Computed values

Calculations on a pair of neutral Li and Cl atoms in vacuum (zero of energy at infinitely separated atoms, lowest electronic state obtained) with scalar-relativistic Hartree-Fock (remark: not checked against measurements) yield an interaction energy (0.25 Å apart) of 861.3 eV, an interaction energy (0.3 Å apart) of 601.9 eV, an interaction energy (0.35 Å apart) of 428.5 eV, an interaction energy (0.4 Å apart) of 309.3 eV, an interaction energy (0.45 Å apart) of 226.7 eV and an interaction energy (0.5 Å apart) of 168.9 eV.
Calculations on an isolated pair of neutral O and Bi atoms (lowest electronic state found, relative to the separate atoms) with scalar-relativistic r2SCAN (remark: not checked against measurements) yield an interaction energy (0.5 Å apart) of 1065.3 eV, an interaction energy (0.6 Å apart) of 597.7 eV, an interaction energy (0.7 Å apart) of 350.6 eV and an interaction energy (0.8 Å apart) of 213.3 eV.
With scalar-relativistic ωB97M-V, we obtain for an isolated pair of neutral B and K atoms (lowest electronic state found, relative to the separate atoms) (remark: not checked against measurements) an interaction energy (2.2 Å apart) of -0.369 eV.
With scalar-relativistic r2SCAN, we obtain for an isolated pair of neutral F and K atoms (lowest electronic state found, relative to the separate atoms) (remark: not checked against measurements) an interaction energy (0.4 Å apart) of 812.6 eV, an interaction energy (0.45 Å apart) of 614.4 eV, an interaction energy (0.5 Å apart) of 464.8 eV, an interaction energy (0.6 Å apart) of 258.1 eV, an interaction energy (0.7 Å apart) of 144.6 eV and an interaction energy (0.8 Å apart) of 83.63 eV.
With scalar-relativistic MP2, we obtain for a pair of neutral F and Se atoms in vacuum (zero of energy at infinitely separated atoms, lowest electronic state obtained) (remark: not checked against measurements) an interaction energy (0.15 Å apart) of 10195.5 eV, an interaction energy (0.2 Å apart) of 5876.9 eV, an interaction energy (0.25 Å apart) of 3777.6 eV, an interaction energy (0.3 Å apart) of 2490.8 eV, an interaction energy (0.35 Å apart) of 1688.7 eV and an interaction energy (0.4 Å apart) of 1180.2 eV.
With scalar-relativistic ωB97M-V, we obtain for a pair of neutral Ru and Au atoms in vacuum (zero of energy at infinitely separated atoms, lowest electronic state obtained) (remark: not checked against measurements) an interaction energy (0.4 Å apart) of 7857.4 eV, an interaction energy (0.45 Å apart) of 5460.3 eV, an interaction energy (0.5 Å apart) of 3890.3 eV, an interaction energy (0.6 Å apart) of 2129.4 eV, an interaction energy (0.7 Å apart) of 1229.6 eV and an interaction energy (0.8 Å apart) of 719.7 eV.
With scalar-relativistic r2SCAN, we obtain for an isolated pair of neutral Y and Te atoms (lowest electronic state found, relative to the separate atoms) (remark: not checked against measurements) an interaction energy (0.8 Å apart) of 607.6 eV, an interaction energy (0.9 Å apart) of 382.3 eV, an interaction energy (1 Å apart) of 251.5 eV, an interaction energy (1.1 Å apart) of 170.6 eV, an interaction energy (1.2 Å apart) of 116.8 eV and an interaction energy (1.3 Å apart) of 80.07 eV.
With scalar-relativistic MP2, we obtain for an isolated pair of neutral F and Br atoms (lowest electronic state found, relative to the separate atoms) (remark: not checked against measurements) an interaction energy (1.6 Å apart) of -2.463 eV.
Calculations on a pair of neutral Sr and La atoms in vacuum (zero of energy at infinitely separated atoms, lowest electronic state obtained) with scalar-relativistic PBE0 (remark: not checked against measurements) yield an interaction energy (0.35 Å apart) of 8255.6 eV, an interaction energy (0.4 Å apart) of 5645.7 eV, an interaction energy (0.45 Å apart) of 4036.7 eV, an interaction energy (0.5 Å apart) of 2991.5 eV, an interaction energy (0.6 Å apart) of 1726.4 eV and an interaction energy (0.7 Å apart) of 1011.2 eV.
Calculations on an isolated pair of neutral N and Si atoms (lowest electronic state found, relative to the separate atoms) with scalar-relativistic MP2 (remark: not checked against measurements; the basis may hold a barely bound electron too tightly) yield an interaction energy (0.15 Å apart) of 3888.5 eV.
With scalar-relativistic Hartree-Fock, we obtain for an isolated pair of neutral Au and Pb atoms (lowest electronic state found, relative to the separate atoms) (remark: not checked against measurements; lacks spin-orbit coupling, which matters here) an interaction energy (1.2 Å apart) of 173.1 eV, an interaction energy (1.3 Å apart) of 114.0 eV, an interaction energy (1.4 Å apart) of 74.38 eV, an interaction energy (1.5 Å apart) of 48.49 eV, an interaction energy (1.6 Å apart) of 31.50 eV and an interaction energy (1.8 Å apart) of 12.77 eV.
With scalar-relativistic Hartree-Fock, we obtain for a pair of neutral B and Ga atoms in vacuum (zero of energy at infinitely separated atoms, lowest electronic state obtained) (remark: not checked against measurements) an interaction energy (1.4 Å apart) of 4.910 eV, an interaction energy (1.5 Å apart) of 2.493 eV, an interaction energy (1.6 Å apart) of 0.924 eV and an interaction energy (1.8 Å apart) of -0.585 eV.
With scalar-relativistic r2SCAN, we obtain for a pair of neutral K and Lu atoms in vacuum (zero of energy at infinitely separated atoms, lowest electronic state obtained) (remark: not checked against measurements) an interaction energy (0.3 Å apart) of 7806.0 eV, an interaction energy (0.35 Å apart) of 5200.3 eV, an interaction energy (0.4 Å apart) of 3584.8 eV, an interaction energy (0.45 Å apart) of 2508.6 eV, an interaction energy (0.5 Å apart) of 1787.4 eV and an interaction energy (0.6 Å apart) of 973.8 eV.
With scalar-relativistic LDA, we obtain for an isolated pair of neutral Zn and As atoms (lowest electronic state found, relative to the separate atoms) (remark: not checked against measurements) an interaction energy (1.2 Å apart) of 38.46 eV, an interaction energy (1.3 Å apart) of 24.06 eV, an interaction energy (1.4 Å apart) of 14.90 eV, an interaction energy (1.5 Å apart) of 8.975 eV, an interaction energy (1.6 Å apart) of 5.137 eV and an interaction energy (1.8 Å apart) of 1.112 eV.
Calculations on a pair of neutral P and In atoms in vacuum (zero of energy at infinitely separated atoms, lowest electronic state obtained) with scalar-relativistic MP2 (remark: not checked against measurements) yield an interaction energy (0.25 Å apart) of 7881.8 eV, an interaction energy (0.3 Å apart) of 5252.3 eV, an interaction energy (0.35 Å apart) of 3644.8 eV, an interaction energy (0.4 Å apart) of 2558.7 eV, an interaction energy (0.45 Å apart) of 1840.8 eV and an interaction energy (0.5 Å apart) of 1360.1 eV.
Calculations on an isolated pair of neutral He and Pb atoms (lowest electronic state found, relative to the separate atoms) with scalar-relativistic LDA (remark: not checked against measurements; lacks spin-orbit coupling, which matters here) yield an interaction energy (1.2 Å apart) of 11.33 eV, an interaction energy (1.3 Å apart) of 7.372 eV, an interaction energy (1.4 Å apart) of 4.784 eV, an interaction energy (1.5 Å apart) of 3.081 eV, an interaction energy (1.6 Å apart) of 1.956 eV and an interaction energy (1.8 Å apart) of 0.724 eV.